HSE06 on r2SCAN geometries predicts that an O atom (bonded to 1 In and 3 Zn; 3.17 Å from the defect) at an O vacancy holding one H (charge +1; as H on metal; the missing O was bonded to 1 In, 1 Ga and 1 Zn; nearest metals In at 1.8 Å, Zn at 2.5 Å, Ga at 2.6 Å, In at 3.2 Å and Zn at 3.4 Å) in amorphous oxide with a metal composition of In:Ga:Zn = 1:1:4 (remark: such values missed their lab check; a learned potential made the glass) has a ¹⁷O C_Q of 0.67 MHz.

LAK ΔSCF on r2SCAN geometries predicts that an O atom (neighbours Ga at 1.91 Å (which has 4 O), Zn at 1.98 Å (4 O), Zn at 2.06 Å (4 O), In at 2.27 Å (5 O); 2.33 Å from the defect) at an O vacancy (charge +2; the missing O was bonded to 1 Ga and 2 Zn; nearest metals Zn at 2.2 Å, Ga at 2.3 Å, Zn at 2.5 Å, Zn at 3.1 Å and Ga at 3.7 Å) in InGaZnO$_4$ in a low-density amorphous state at 5.53 g/cm³ (remark: not checked against measurements; a learned potential made the glass; without the cell's charged background, about 0.2 eV higher per unit of positive charge) has an O 1s XPS binding energy shift vs. the mean over O atoms in the defect-free film of 0.98 eV.

scalar-relativistic Hartree-Fock predicts that a two-atom system of uncharged Fe and W in free space (collision: head-on, energy: CM frame, electronic state: lowest found) (remark: not checked against measurements) has a minimum approach distance at an energy of 300 eV of 0.844 angstrom, a minimum approach distance at an energy of 1000 eV of 0.639 angstrom and a minimum approach distance at an energy of 3000 eV of 0.4629 angstrom.

transition-state theory on r2SCAN+rVV10 predicts that the reaction [C5H7O2]* + HfCp(OMe)3 → OMe* + [C5H7O2]Hf(C5H5)(OMe)2 (HfCp(OMe)3 = (cyclopentadienyl)trimethoxohafnium) at a full inhibitor layer of acetylacetone (enol) (bound by Hacac + NH2* → C5H7O2* + NH3; 3.4 per nm²) on amorphous Si3N4 with 4.3 NH2 and 4.3 NH per nm² (1.16 nm² cell, gas at 10 Pa) (remark: not checked against measurements; from a constrained structure, not a true saddle; its edge-sharing tetrahedra may be unusually reactive; one patch of a glass that a learned potential made; the slab has a lower form; with estimated vibrations) has an Arrhenius activation energy of the reaction from the adsorbed state at 250 °C of 4.24 eV, a log10(A / s⁻¹) for the reaction from the adsorbed state at 250 °C of 9.0, a log10 of the forward rate constant from the adsorbed state (s⁻¹) at 250 °C of -31.8 and a log10 of the reactive sticking coefficient at 250 °C of -42.8.

collision theory for hard spheres 5 Å across gives the gas-phase abstraction MoHCp(CO)3 + H → MoCp(CO)3 + H2 (remark: not checked against measurements; no saddle was found, and the real rate may be far lower) a log10 of an upper limit on the rate constant (cm³ molecule⁻¹ s⁻¹) at 100 °C in the high-pressure limit of -8.7, a log10 of an upper limit on the rate constant (cm³ molecule⁻¹ s⁻¹) at 200 °C in the high-pressure limit of -8.6, a log10 of an upper limit on the rate constant (cm³ molecule⁻¹ s⁻¹) at 300 °C in the high-pressure limit of -8.6 and a log10 of an upper limit on the rate constant (cm³ molecule⁻¹ s⁻¹) at 400 °C in the high-pressure limit of -8.5.

r2SCAN-D4//ωB97X-D3(BJ) gives the gas-phase dissociative electron attachment e⁻ + AlMe(nBu) → AlMe + nBu⁻ (remark: not checked against measurements) a minimum energy thermochemically required for the reaction at 0 K of 1.98 eV.

transition-state theory on r2SCAN+rVV10 gives the reaction Ru(EtCp)2 → Ru(EtCp)* + EtCp* (Ru(EtCp)2 = bis(ethylcyclopentadienyl)ruthenium) at a full inhibitor layer of ethanol (bound by EtOH → C2H5O* + ½ H2; 5.9 per nm²), less one molecule per cell, on bare Mo(110) slab (in-plane cell area 1.54 nm², pressure of the gas 10 Pa) (remark: not checked against measurements; a spectator ligand has slipped on or left its metal; from a constrained structure, not a true saddle; the reference layer relaxed to a lower form; the top may be a constrained point on the way into the layer; with estimated vibrations) a log10(A / s⁻¹) for the reaction from the adsorbed state at 250 °C of 12.9 and a log10 of the forward rate constant from the adsorbed state (s⁻¹) at 250 °C of -7.6.

r2SCAN ΔSCF on r2SCAN+rVV10 geometries predicts that an N atom (in C6H18HfN3; bonded to 2 C and Hf, and to Ru of the surface) of the adsorbed product of the step Hf(NMe2)4 → Hf(NMe2)3* + NMe2* on Ru(0001), with a quarter layer of O in hcp hollows (2×2) (coverage 0.99 per nm²) (remark: its lab check passed, but had no case like this; the product may have lower forms) has a binding energy of the N 1s photoemission line (zero at the Fermi level, calibrated using one measured line) of 398.19 eV.